Simulation summary

[r2SCAN] HgZn₄S₄Se in Imm2: cell volume per atom = 21 Å3/atom
[HSE06] ordered W₀.₄Mo₀.₆Se₂, two-dimensional (2D) nanosheet: length of lattice vector a = 3.284 Å, cell length b = 28.44 Å, thickness d from the bottommost to the topmost atom = 3.311 Å
[r2SCAN] stannite Cu₂HgGeS₄ in I-42m, substitutional Mo impurity at the Hg site, substituted fraction x = 1/4: length of lattice vector a = 5.499 Å, lattice parameter c = 10.47 Å, mean dopant-site bond length (CN = 4) = 2.314 Å, volumetric strain based on volume per atom = -0.532 %
[HSE06+D3] AsP₅ in Cm, two-dimensional (2D) nanosheet, 3L: calculated E_gap = 1.1 eV
[r2SCAN] Sr5RhAg2 in P-1, Ru substituting for Rh, 1 in 4: average DOS within approximately ±0.4 eV of the Fermi level = 0.628 states/eV per atom
[r2SCAN+rVV10] Ge₂Sb₄Se₃Te₅ in R3m: GH = 21.37 GPa, Hill Young's modulus EH = 53.27 GPa, c11 = 83.47 GPa, c12 = 26.32 GPa
[TASK] CdHgV₂O₆ in P1 (remark: doubtful): directional harmonic mean hole mass ⟨1/mh*⟩⁻¹ = 0.739 m_0
[HSE06+D3(BJ)] Hf4Ni4BiSb3 in Fmm2 (remark: doubtful: the average over energy may be far from the value at the Fermi level itself, and can even change the other way): average DOS within approximately ±0.4 eV of the Fermi level = 0.439 states/eV per atom
[HSE06] Cr₂MnZnF₈ in C2/m, (100) facet, slab thickness = 6.8 Å (remark: not the ground state): electron affinity (EA) = 2.5 eV
[PBEsol+DMFT] TaFeB₄ in P6/mmm: largest paramagnetic-state d-shell local moment at long times = 0.222 μB, largest instantaneous d-shell moment m_inst = 1.645 μB
[PBEsol] BaCaCdAsBi in Cmc2₁, (010) facet, slab thickness = 9.3 Å: ionization potential (IP) = 1.9 eV
[r2SCAN+rVV10] La₂PbI₂ in P-3m1, two-dimensional (2D) nanosheet, layer number N = 1: calculated E_gap = 0.5 eV